{"formula": "the gas-phase dissociative electron attachment e⁻ + PCl2(NHtBu) → PCl2⁻ + NHtBu", "xc": "B2GP-PLYP-D3(BJ)//ωB97X-D3(BJ)", "remark": "not checked against measurements", "thermochemical reaction threshold ΔE(0 K) [eV]": 1.76}
{"formula": "amorphous 1:2:1 indium-gallium-zinc oxide", "case": "O atom (bonded to 2 Ga and 1 Zn at 1.87 to 1.97 Å), quenched sample no. 4, free of defects", "xc": "DFT-r2SCAN", "remark": "such values missed their lab check; a learned potential made the glass", "C_Q (e²qQ/h) of ¹⁷O [MHz]": 5.41, "quadrupole asymmetry parameter η": 0.45}
{"formula": "H-elimination step cyclo[C(CH₂)CCCCHCH]* → cyclo[C(CH)CCCCHCH]* + H* on an Ru(10-15) slab", "xc": "optB88-vdW//rev-vdW-DF2", "remark": "the same calculation in rev-vdW-DF2 missed its lab check", "activation barrier relative to the adsorbed reactant [eV]": 0.79}
{"formula": "aqueous-phase oxidation of SiH₂(OH)-SiH(SiH₃)₂ (a model cluster for silicon) by HO₂⁻ at the Si-Si bond", "case": "stepwise oxidation mechanism, 3 additional explicit waters, etchant concentration 1 mol/L", "xc": "ωB97M-V/SMD//B3LYP-D4", "remark": "this method missed its lab check", "ΔE‡_elec(gas) contribution to ΔG‡ (25 °C) [kJ/mol]": 6.6, "implicit solvation term in ΔG‡ (25 °C) [kJ/mol]": 17.3, "zero-point component ΔE_ZPE of the Gibbs activation energy at 25 °C [kJ/mol]": 1.4, "thermal enthalpy correction to ΔG‡ (excluding ZPE) at 25 °C [kJ/mol]": -2.7, "entropy correction (-TΔS) to the Gibbs activation energy at 25 °C [kJ/mol]": 6.3}
{"formula": "amorphous InGaZnO₄", "case": "O atom (bonded to 2 In and 1 Ga; 2.78 Å from the defect) at an O vacancy holding two H (charge 0; as two H on metals; the missing O was bonded to 3 In and 1 Zn; nearest metals In at 2.1 Å, In at 2.3 Å, Zn at 2.3 Å, In at 2.4 Å and Zn at 2.9 Å)", "xc": "HSE06 on r2SCAN geometries", "remark": "such values missed their lab check; a learned potential made the glass; includes a lasting rearrangement of the glass", "C_Q (e²qQ/h) of ¹⁷O [MHz]": 3.54}
{"formula": "amorphous 1:1:2 indium-gallium-zinc oxide", "case": "O atom (bonded to 2 In and 2 Zn; 3.05 Å from the defect) (the lower in coupling of 2 such) at an O vacancy (charge 0; the missing O was bonded to 1 In, 1 Ga and 2 Zn; nearest metals In at 1.5 Å, Zn at 2.2 Å, Zn at 2.3 Å, Ga at 2.7 Å and Zn at 3.5 Å)", "xc": "LAK on r2SCAN geometries", "remark": "such values missed their lab check; a learned potential made the glass", "C_Q (e²qQ/h) of ¹⁷O [MHz]": 1.49}
{"formula": "V_O defect in amorphous Ga-Zn oxide, Ga/Zn = 1/5", "case": "independent structural model 2 with 150 atoms", "xc": "HSE06 + transition-state theory with r2SCAN prefactors", "remark": "a learned potential made the glass; not checked against measurements", "log10 of the defect diffusion coefficient in cm²/s at 100 °C, with the Fermi level at the CBM and trapping at charge 0": -28.4, "log10 of the defect diffusion coefficient in cm²/s at 200 °C, with the Fermi level at the CBM and trapping at charge 0": -22.6, "log10 of the defect diffusion coefficient in cm²/s at 300 °C, with the Fermi level at the CBM and trapping at charge 0": -18.8, "log10 of the defect diffusion coefficient in cm²/s at 400 °C, with the Fermi level at the CBM and trapping at charge 0": -16.1}
{"formula": "SiH₂F_ads → SiH₂_ads + F_ads on silicon-terminated tetragonal MoSi₂(112)", "xc": "rev-vdW-DF2", "d(F–Si) at the transition state for the bond being cleaved [Å]": 1.75, "ν‡ (magnitude of the imaginary frequency, fixed slab) [1/cm]": 63, "net Bader charge of the adsorbate at the transition state [e]": -0.23, "E_ZPE(TS) − E_ZPE(IS) [eV]": -0.02}
{"formula": "model of the native oxide film on cobalt, wurtzite CoO(0001) with bridging OH at a surface density of 5.7 nm⁻²", "case": "reaction O-H* + hexyne → O-(hexyne·H)* (hexyne = 3-hexyne), slab cell with a surface area of 1.40 nm²", "xc": "r2SCAN+rVV10", "remark": "this method missed its lab check on barriers; a lower path may exist", "ΔE‡ (from the adsorbed state) [eV]": 1.15, "transition-state energy relative to the separated reactants [eV]": 0.40}
{"formula": "an isolated pair of neutral K and Ba atoms", "case": "lowest electronic state found, relative to the separate atoms", "xc": "scalar-relativistic MP2", "remark": "not checked against measurements", "pair potential V(r) at r = 0.4 Å [eV]": 3329.0, "pair potential V(r) at r = 0.45 Å [eV]": 2431.7, "pair potential V(r) at r = 0.5 Å [eV]": 1817.8, "pair potential V(r) at r = 0.6 Å [eV]": 1037.4, "pair potential V(r) at r = 0.7 Å [eV]": 630.1, "pair potential V(r) at r = 0.8 Å [eV]": 409.5}
{"formula": "arsenic-doped 4H-SiC (P6_3mc) with [As_Si] = 3.8×10²⁰ cm⁻³ (0.781% of that sublattice)", "case": "r2SCAN cell dimensions of the dopant-free crystal, periodic neutral dopants, k site 4-fold coordinated by C, local point group 3m, spin-orbit effects excluded", "xc": "DFT-r2SCAN", "remark": "the same calculation in HSE06 missed its lab check; another form is close in energy, and other methods may prefer it", "electron optical effective mass [m0]": 0.434, "ħω_p [eV]": 1.10}
{"formula": "gaseous SiF3N(CH3)2", "case": "partial pressure 10 Pa in 100 Pa of N₂", "xc": "unimolecular rate theory on PBE0-D3(BJ)", "remark": "the same calculation in ωB97M-V missed its lab check on main-group rates", "log10 of an upper bound on the total one-step unimolecular decomposition rate in s⁻¹ at 100 °C": -31.1, "log10 of an upper bound on the total one-step unimolecular decomposition rate in s⁻¹ at 200 °C": -20.5, "log10 of an upper bound on the total one-step unimolecular decomposition rate in s⁻¹ at 300 °C": -13.5, "log10 of an upper bound on the total one-step unimolecular decomposition rate in s⁻¹ at 400 °C": -8.6, "lower bound on the temperature at which the total one-step unimolecular decomposition rate reaches 0.01 s⁻¹ [°C]": 610}
{"formula": "the gas-phase dissociative ionization e⁻ + WCpH → WCp⁺ + H + 2 e⁻", "xc": "B2GP-PLYP-D3(BJ)//ωB97X-D3(BJ)", "remark": "not checked against measurements; a ground state's spin is unsure", "thermochemical reaction threshold ΔE(0 K) [eV]": 9.82}
{"formula": "gas-phase reaction Hf(SMe)4 → Hf(SMe)3 + SMe", "xc": "PBE0-D3(BJ)", "remark": "not checked against measurements", "ΔH_diss(298 K) of the bond [kJ/mol]": 377.7, "entropy of reaction at 298 K and 1 bar [J/(mol K)]": 170}
{"formula": "Cu(111)/bcc Ta(110) CSL heterointerface containing In", "case": "one impurity atom per 0.78 nm², near-coincidence match of 14:10 surface cells, in-plane rotation 10.2°, misfit accommodated by straining the tantalum 3.1% and -2.7%", "xc": "DFT-r2SCAN", "remark": "not checked against measurements; an idealized interface, with no sites tried inside the Ta", "energy change on moving the solute from a substitutional site in bulk Cu to the most stable segregation site [eV]": -0.31}
{"formula": "Pca2_1 ZrO₂ (110) slab in vacuum (8 cation layers)", "case": "polar axis [001], 3 added O (peroxo) per side per 37 Å² cell", "xc": "PBEsol on r2SCAN+rVV10 geometries", "remark": "not checked against measurements", "surface energy per unit area (mean of both faces, relative to the crystal and free O2 at 0 K) [J m⁻²]": 1.90, "relative energy (references: bulk monoclinic P21/c and free O₂, 0 K) [meV per cation]": 604.0, "energy of the uncleaved crystal above the bulk monoclinic phase (space group P21/c) [meV per cation]": 52.3, "reaction energy per O added to the bare film as a peroxide from O₂ (negative if favourable) [eV]": 0.291, "magnitude of the vacuum-level offset between the two faces [eV]": 0.00}